thermal ALD of Ni on Ni(111) from NiCp2, then chd, doses: 10 Pa for 2 s then 100 Pa for 10 s, with 5 s purges, chd: 1,3-cyclohexadiene; a mean-field microkinetic model on r2SCAN+rVV10//rev-vdW-DF2 (worse than guessing on published processes) (remark: this model missed its lab check; the model has no sink for the precursor's carbon, so any that stays limits growth; self-limited growth, with solid C favoured); net growth per cycle of nickel at a deposition temperature of 100 °C: 2.1 atoms/nm²; net growth per cycle of nickel at a deposition temperature of 200 °C: 0.73 atoms/nm²; net growth per cycle of nickel at a deposition temperature of 300 °C: 0.72 atoms/nm²; net growth per cycle of nickel at a deposition temperature of 400 °C: 0.99 atoms/nm²
thermal NiSi ALD (substrate: Ni/Si-terminated NiSi(111), sequence: Ni(CH2CHCH2)Cp/purge/Si$_3$H$_8$/purge), doses: 10 Pa for 2 s then 100 Pa for 10 s, with 5 s purges; a mean-field microkinetic model on rev-vdW-DF2 (worse than guessing on published processes) (remark: this model missed its lab check; the model has no sink for the precursor's carbon, so any that stays limits growth; no growth of NiSi, with solid C favoured; that may be false, as this functional puts deposition too far uphill); net growth per cycle of nickel at a deposition temperature of 200 °C: 0.010 atoms/nm²; net growth per cycle of silicon at a deposition temperature of 200 °C: 0.020 atoms/nm²; net growth per cycle of nickel at a deposition temperature of 300 °C: 0.0073 atoms/nm²; net growth per cycle of silicon at a deposition temperature of 300 °C: 0.015 atoms/nm²